Computed values

compound; case; method; remark; energy of the equally strained crystal that it was cut from relative to the bulk monoclinic (P21/c) phase without strain [meV per cation]
free-standing (111) slab of nonpolar orthorhombic (Pbcn) Hf0.5Zr0.5O2 with 5 cation layers; bare slab biaxially strained by -1.5%, Hf and Zr on alternating cation planes, indices based on a 4.9 × 5.7 × 5.2 Å unit cell; LDA on r2SCAN+rVV10 geometries; not checked against measurements; 191.4
a free-standing (011) film of 8 cation layers cut from polar orthorhombic (Pca21) ZrO2; polar axis c, at -3% biaxial strain, bare; one-shot HSE06 on r2SCAN+rVV10 orbitals and geometries; not checked against measurements; 129.2